{"formula": "GeSb2Te4 (GST124)", "sg": "R3m, rhombohedral", "case": "+2.4% axial strain in the [11-20] direction", "xc": "rev-vdW-DF2", "total energy per atom referenced to zero strain [meV per atom]": 2.875, "uniaxial tensile stress (negative in compression) [GPa]": 1.213}
{"formula": "LiSc2BiO6", "sg": "R3", "case": "-1.5% biaxial strain in the (0001) plane", "xc": "PET-OMAD-S (machine-learned potential)", "total energy per atom referenced to zero strain [meV per atom]": 4.117, "average in-plane stress (tensile positive) [GPa]": -3.811}
{"formula": "Bi1 La1 O6 Sn2", "sg": "R-3, rhombohedral", "case": "+1% axial strain in the [11-20] direction", "xc": "PET-OMAD-S (machine-learned potential)", "total energy per atom referenced to zero strain [meV per atom]": 0.108, "uniaxial tensile stress (negative in compression) [GPa]": 0.427}
{"formula": "Cl1 Eu1 F1", "sg": "P4/nmm, tetragonal", "case": "+2% axial strain in the [001] direction", "xc": "MACE-MPA-0 (machine-learned potential)", "total energy per atom referenced to zero strain [meV per atom]": 1.151, "uniaxial tensile stress (negative in compression) [GPa]": 0.860}
{"formula": "Rh1 Sn2", "sg": "I4/mcm, tetragonal", "case": "+2% (001) biaxial strain, out-of-plane dimension fixed", "xc": "PBEsol", "remark": "doubtful", "total energy per atom referenced to zero strain [meV per atom]": 12.93}
{"formula": "Hf1 O4 W1", "sg": "P4/nmm, tetragonal", "case": "-1% equibiaxial strain in (001)", "xc": "PET-OMat-S (machine-learned potential)", "total energy per atom referenced to zero strain [meV per atom]": 4.082, "average in-plane stress (tensile positive) [GPa]": -6.153}
{"formula": "ordered MgSe0.5S0.5", "sg": "P-4m2, tetragonal", "case": "-3% strain along the [100] axis, no transverse cell relaxation", "xc": "PBEsol+D3(BJ)", "total energy per atom referenced to zero strain [meV per atom]": 6.107, "uniaxial tensile stress (negative in compression) [GPa]": -2.615}
{"formula": "Co1 Pt1 Si2 Sr2", "sg": "P-4m2, tetragonal", "case": "-1.6% equibiaxial strain in (001)", "xc": "MACE-MPA-0 (machine-learned potential)", "remark": "doubtful: it relaxed to a cell whose proportions differ from the given one's by over 8%", "total energy per atom referenced to zero strain [meV per atom]": 2.532, "average in-plane stress (tensile positive) [GPa]": -1.092}
{"formula": "ordered Zr0.5Ti0.5S2", "sg": "P2/m, monoclinic", "case": "+3% (100) biaxial strain, out-of-plane dimension fixed", "xc": "optB88-vdW", "total energy per atom referenced to zero strain [meV per atom]": 19.29, "average in-plane stress (tensile positive) [GPa]": 4.532}
{"formula": "Bi3 Co2 La9 Ni1", "sg": "P-3m1, trigonal", "case": "-1.2% axial strain in the [1-100] direction", "xc": "PBEsol", "total energy per atom referenced to zero strain [meV per atom]": 0.753, "uniaxial tensile stress (negative in compression) [GPa]": -0.670}
{"formula": "MnHg3Se4", "sg": "P-43m", "case": "-0.5% biaxial strain in the (111) plane", "xc": "MACE-MPA-0 (machine-learned potential)", "total energy per atom referenced to zero strain [meV per atom]": 0.317, "average in-plane stress (tensile positive) [GPa]": -0.344}
{"formula": "Hg3 S6 Te2 Zn5", "sg": "P3m1, trigonal", "case": "+1% axial strain in the [0001] direction", "xc": "Stillinger-Weber (force field)", "total energy per atom referenced to zero strain [meV per atom]": 0.656, "uniaxial tensile stress (negative in compression) [GPa]": 0.869}
{"formula": "Ag5 Cu3", "sg": "I4mm, tetragonal", "case": "-3% strain along the [100] axis, no transverse cell relaxation", "xc": "PET-OMAD-S (machine-learned potential)", "total energy per atom referenced to zero strain [meV per atom]": 7.359, "uniaxial tensile stress (negative in compression) [GPa]": -5.404}
{"formula": "Cr1 Mn3 Ni2", "sg": "Amm2, orthorhombic", "case": "+2.4% (001) biaxial strain, out-of-plane dimension fixed", "xc": "PET-OMAD-S (machine-learned potential)", "total energy per atom referenced to zero strain [meV per atom]": 20.41, "average in-plane stress (tensile positive) [GPa]": 12.43}
{"formula": "C3 Nb1 Ti2 W1", "sg": "Cm, monoclinic", "case": "-1.2% equibiaxial strain in (001)", "xc": "r2SCAN", "total energy per atom referenced to zero strain [meV per atom]": 4.987, "average in-plane stress (tensile positive) [GPa]": -5.756}
{"formula": "La3Rh4Ge4", "sg": "Immm", "case": "-1.5% biaxial strain in the (001) plane", "xc": "PET-OMAD-S (machine-learned potential)", "total energy per atom referenced to zero strain [meV per atom]": 3.321, "average in-plane stress (tensile positive) [GPa]": -1.961}
{"formula": "C3 N6 Y2", "sg": "C2/m, monoclinic", "case": "-1% axial strain in the [010] direction", "xc": "r2SCAN", "total energy per atom referenced to zero strain [meV per atom]": 0.524, "uniaxial tensile stress (negative in compression) [GPa]": -1.097}
{"formula": "Ba2 La1 O6 Ta1", "sg": "R-3, rhombohedral", "case": "+0.75% axial strain in the [1-100] direction", "xc": "MACE-MPA-0 (machine-learned potential)", "total energy per atom referenced to zero strain [meV per atom]": -0.434, "uniaxial tensile stress (negative in compression) [GPa]": 0.573}
{"formula": "tetragonal barium tungstate", "case": "-1.5% equibiaxial strain in (001)", "xc": "PBEsol", "total energy per atom referenced to zero strain [meV per atom]": 3.123, "average in-plane stress (tensile positive) [GPa]": -1.762}
{"formula": "moganite (silica)", "case": "+1.6% (010) biaxial strain, out-of-plane dimension fixed", "xc": "r2SCAN", "total energy per atom referenced to zero strain [meV per atom]": 1.140, "average in-plane stress (tensile positive) [GPa]": 1.339}
{"formula": "CdHg3Zn4Se8", "sg": "P3m1", "case": "-1.6% biaxial strain in the (10-10) plane", "xc": "Stillinger-Weber (force field)", "total energy per atom referenced to zero strain [meV per atom]": 4.113, "average in-plane stress (tensile positive) [GPa]": -1.651}
{"formula": "S1 Sb4 Se3 Te4", "sg": "P1, triclinic", "case": "-3% strain along the [010] axis, no transverse cell relaxation", "xc": "PBEsol", "total energy per atom referenced to zero strain [meV per atom]": 3.121, "uniaxial tensile stress (negative in compression) [GPa]": -1.046}
{"formula": "Al2 As3 In2 P1", "sg": "Cmm2, orthorhombic", "case": "+3% (001) biaxial strain, out-of-plane dimension fixed", "xc": "PBEsol+D3(BJ)", "total energy per atom referenced to zero strain [meV per atom]": 19.62, "average in-plane stress (tensile positive) [GPa]": 4.243}
{"formula": "Ge1 Hf3 O1", "sg": "Cmcm, orthorhombic", "case": "-1.2% axial strain in the [100] direction", "xc": "PBEsol", "total energy per atom referenced to zero strain [meV per atom]": 1.244, "uniaxial tensile stress (negative in compression) [GPa]": -1.957}
{"formula": "Cd2SeTe", "sg": "P-4m2", "case": "+1% uniaxial strain along [100]", "xc": "Stillinger-Weber (force field)", "total energy per atom referenced to zero strain [meV per atom]": 0.603, "uniaxial tensile stress (negative in compression) [GPa]": 0.630}
{"formula": "Pb3Sn2SSe4", "sg": "R3m", "case": "-4.5% biaxial strain in the (0001) plane", "xc": "PBEsol", "total energy per atom referenced to zero strain [meV per atom]": 27.00, "average in-plane stress (tensile positive) [GPa]": -3.501}
{"formula": "zinc-blende gallium nitride", "sg": "F-43m, cubic", "case": "-1.6% axial strain in the [110] direction", "xc": "GFN1-xTB (tight binding)", "total energy per atom referenced to zero strain [meV per atom]": 1.514, "uniaxial tensile stress (negative in compression) [GPa]": -2.356}
{"formula": "ZnSnSb2", "sg": "I-42d", "case": "-1.5% uniaxial strain along [100]", "xc": "vdW-DF-C09", "total energy per atom referenced to zero strain [meV per atom]": 0.763, "uniaxial tensile stress (negative in compression) [GPa]": -0.488}
{"formula": "La1 Mo1 N3", "sg": "P21/m, monoclinic", "case": "+2% equibiaxial strain in (001)", "xc": "PBEsol", "total energy per atom referenced to zero strain [meV per atom]": 7.854, "average in-plane stress (tensile positive) [GPa]": 3.868}
{"formula": "Cu3Au-type Pt3Sn", "case": "applied [110]–[001] shear of +3.6%", "xc": "PET-MAD-S 1.6 (machine-learned potential)", "total energy per atom referenced to zero strain [meV per atom]": 4.426, "shear component of the stress tensor [GPa]": 2.452}
{"formula": "delafossite InAgO2", "sg": "R-3m, rhombohedral", "case": "applied [1-100]–[11-20] shear of +1.12%", "xc": "CHGNet 0.3.0 (machine-learned potential)", "total energy per atom referenced to zero strain [meV per atom]": 0.181, "shear component of the stress tensor [GPa]": 0.327}
{"formula": "N4 Nb2 Ta1 V1", "sg": "Pmm2, orthorhombic", "case": "+1% equibiaxial strain in (001)", "xc": "r²SCAN+rVV10", "total energy per atom referenced to zero strain [meV per atom]": 4.760, "average in-plane stress (tensile positive) [GPa]": 7.276}